DFT results

Calculations on TiNb2Mo3 (space group Cmmm) (+1.5% biaxial strain in the (010) plane) with GGA-PBEsol yield an atomic volume of 16.1 A^3/atom.
With MS-B86bl, we obtain for Cu6MgGe (space group Cmmm) (Cmmm order) (remark: doubtful: it includes the strain energy of another functional's geometry) an E − E(P4/mmm ordering) of 7.437 meV per atom.
Calculations on Ga5Al2N7 (space group Imm2) (Imm2 order with 29% unlike pairs) with PET-OMAD-S (machine-learned potential) yield a Debye temperature Θ_D from the average sound velocity of 652.9 K.
Calculations on ZrSn2S4Se2 (space group C2/m) (-1.5% biaxial strain in the (001) plane) with HSE06+D3 yield a calculated bandgap energy of 1.13 eV.
With HSE06 hybrid DFT, we obtain for Mg2SiO4 (space group P-3m1) (-2.25% uniaxial strain along [1-100], other dimensions held) a lowest photon energy hν with α ≥ 10 μm⁻¹ of 7.884 eV, a reflectance (589 nm) of 5.426 %, a refractive index at 589 nm of 1.607, an imaginary part of the refractive index at 589 nm of 0.000, a refractive index at 193 nm of 1.757 and an imaginary part of the refractive index at 193 nm of 0.000. Measurements on unstrained Mg2SiO4 (forsterite) find a refractive index of 1.67 (at 589 nm, single value for birefringent crystal).
With HSE06 hybrid DFT, we obtain for UB2C (space group R-3m) a net magnetic moment μ of 0.51 μB per atom.
Calculations on SmRh3B (space group Pm-3m) with WC yield a net magnetic moment μ of 0.96 μB per atom.
With HSE06 hybrid DFT, we obtain for CuAu2AgIn2 (space group R3m) (remark: doubtful: it includes the strain energy of another functional's geometry) a ΔE_f of -0.05 eV atom⁻¹.